Computed values

cesium copper sulfide (CsCuS<sub>4</sub>) in P-1 was studied in r²SCAN+rVV10, where its enthalpy of formation equals -0.54 eV atom⁻¹.